Crystal  Space group  Case  Method  Remark  Result
monoclinic LiCa2RuO6  P21/c  neutral Li_Ru, 40-atom simulation cell  DFT (r2SCAN)  doubtful  electronic density of states near the Fermi level (within about 0.4 eV) 0.307 states/eV per atom; spin polarization P close to the Fermi level -52.42 %; total magnetic moment per cell 3.001 Bohr magnetons
cubic Fe7Rh  Im-3m  neutral Va_Fe (next to 8 Fe), 32-atom simulation cell  DFT (r2SCAN)  -  electronic density of states near the Fermi level (within about 0.4 eV) 0.617 states/eV per atom; spin polarization P close to the Fermi level -57.02 %; total magnetic moment per cell 78.56 Bohr magnetons; maximum spin magnetic moment on a single atom 3.076 Bohr magnetons
W3ReSe7Te  Pm  P substituting for Se (site 1 of 7), 7.14% P  HSEsol  -  electronic density of states near the Fermi level (within about 0.4 eV) 0.129 states/eV per atom
triclinic SrPtAu11  P-1  Cu_Au (next to 11 Au, 1 Pt and 1 Sr), on 1 of 22 sublattice sites  hybrid DFT (HSE06)  -  electronic density of states near the Fermi level (within about 0.4 eV) 0.232 states/eV per atom
tetragonal ZrPd9Sb2  P4/mmm  neutral Va_Pd (site 3 of 4), 24-atom simulation cell  rVV10  -  electronic density of states near the Fermi level (within about 0.4 eV) 0.499 states/eV per atom
UNCl  P4/nmm  -  PBEsol+U+SOC  doubtful  electronic density of states near the Fermi level (within about 0.4 eV) 0.004 states/eV per atom
Nb2MoSe2Te4  P3m1  P substituting for Se (site 2 of 2), 12.5% P  hybrid DFT (HSE06)  doubtful: the cells may differ in a second way, such as a distortion that only some of them made, so their differences needn't come from the stated change  electronic density of states near the Fermi level (within about 0.4 eV) 0.491 states/eV per atom
tetragonal Nb3Ru5B2  P4/mbm  neutral Va_B, 40-atom simulation cell  DFT (PBEsol)  -  electronic density of states near the Fermi level (within about 0.4 eV) 0.371 states/eV per atom
orthorhombic BaMg2Ga6  Immm  Sr_Ba, on 1 of 4 sublattice sites  SOGGA  -  electronic density of states near the Fermi level (within about 0.4 eV) 0.329 states/eV per atom
triclinic Y6SbP2Se3  P-1  S_P, on 1 of 6 sublattice sites  DFT (r2SCAN)  -  electronic density of states near the Fermi level (within about 0.4 eV) 0.331 states/eV per atom
Rb2NbCl4Br2  I4/mmm  -  DFT (r2SCAN)  -  electronic density of states near the Fermi level (within about 0.4 eV) 0.791 states/eV per atom; Voigt–Reuss–Hill shear modulus 7.61 GPa; E_Hill 19.48 GPa; elastic stiffness constant C11 27.23 GPa; elastic stiffness constant C12 6.63 GPa; elastic stiffness constant C13 10.83 GPa
Ti3Sn  Pm-3m  -  hybrid DFT (HSE06)  -  electronic density of states near the Fermi level (within about 0.4 eV) 0.911 states/eV per atom
trigonal Hf2Nb4CN5  P3m1  neutral Va_Nb (site 1 of 4), 48-atom simulation cell  HSEsol  -  electronic density of states near the Fermi level (within about 0.4 eV) 0.218 states/eV per atom
tetragonal TaVPt14  P4/mmm  -  r2SCAN+D3(BJ)  -  electronic density of states near the Fermi level (within about 0.4 eV) 0.914 states/eV per atom
hexagonal Ca2PtAl3  P63/mmc  neutral Va_Ca, 36-atom simulation cell  DFT (PBEsol)  -  electronic density of states near the Fermi level (within about 0.4 eV) 0.403 states/eV per atom
orthorhombic HfTa2Rh3Zn6  Cmm2  -  DFT-LDA  -  electronic density of states near the Fermi level (within about 0.4 eV) 0.506 states/eV per atom
monoclinic NbTe2  C2/m  -  HSE12s  -  electronic density of states near the Fermi level (within about 0.4 eV) 0.335 states/eV per atom
W2TiMoTe8  P3m1  -  DFT-LDA  -  electronic density of states near the Fermi level (within about 0.4 eV) 0.277 states/eV per atom
hexagonal WPt3  P63/mmc  Nb_W, on 1 of 6 sublattice sites  MS1  -  electronic density of states near the Fermi level (within about 0.4 eV) 0.544 states/eV per atom
tetragonal LaAgIn5  P4/mmm  neutral La_Ag, 28-atom simulation cell  DFT (PBEsol)  -  electronic density of states near the Fermi level (within about 0.4 eV) 0.515 states/eV per atom
monoclinic NiPtBi2O8  P2/m  -  optB88-vdW  -  electronic density of states near the Fermi level (within about 0.4 eV) 0.296 states/eV per atom; spin polarization P close to the Fermi level -4.57 %; maximum spin magnetic moment on a single atom 1.143 Bohr magnetons
monoclinic Ir3Pt  C2/m  -  vdW-DF2  -  electronic density of states near the Fermi level (within about 0.4 eV) 1.114 states/eV per atom
MgSc2Ge2  P4/mbm  neutral C interstitial, 30-atom cell  v2-sregTM  -  electronic density of states near the Fermi level (within about 0.4 eV) 0.361 states/eV per atom
trigonal ordered Hf0.25Zr0.75Sb0.5P0.5  P3m1  Br_P (next to 3 Hf and 3 Zr), on 1 of 8 sublattice sites  DFT (PBEsol)  -  electronic density of states near the Fermi level (within about 0.4 eV) 0.293 states/eV per atom
tetragonal Ti2ZnAl  P4/mmm  -  OFR2  -  electronic density of states near the Fermi level (within about 0.4 eV) 0.921 states/eV per atom
rhombohedral Zr4RhCu3  R-3m  Pt_Rh, on 1 of 4 sublattice sites  DFT (PBEsol)  -  electronic density of states near the Fermi level (within about 0.4 eV) 0.877 states/eV per atom
monoclinic MnFePt2Ni8  C2/m  -  DFT (PBEsol)  -  electronic density of states near the Fermi level (within about 0.4 eV) 1.128 states/eV per atom; spin polarization P close to the Fermi level -38.03 %; Voigt–Reuss–Hill shear modulus 106.2 GPa; E_Hill 275.5 GPa; highest Gamma-point phonon wavenumber of the calculated cell 285.4 cm^-1; maximum spin magnetic moment on a single atom 3.247 Bohr magnetons
cubic AuCu  Pm-3m  -  hybrid DFT (HSE06)  -  electronic density of states near the Fermi level (within about 0.4 eV) 0.219 states/eV per atom
rhombohedral Ba2SrAg  R3m  neutral Va_Ba (3-fold site), 28-atom simulation cell  DFT (r2SCAN)  -  electronic density of states near the Fermi level (within about 0.4 eV) 1.168 states/eV per atom
tetragonal TaW7  P-4m2  Nb_Ta, on 1 of 4 sublattice sites  hybrid DFT (HSE06)  -  electronic density of states near the Fermi level (within about 0.4 eV) 0.405 states/eV per atom
orthorhombic Ca2CuO3 (dicalcium cuprate)  Immm  As_O (next to 1 Cu), on 1 of 15 sublattice sites  r2SCAN+D4  -  electronic density of states near the Fermi level (within about 0.4 eV) 0.228 states/eV per atom
rhombohedral Ti3TaWC5  R3m  neutral Va_Ta, 40-atom simulation cell  MS-B86bl  -  electronic density of states near the Fermi level (within about 0.4 eV) 0.259 states/eV per atom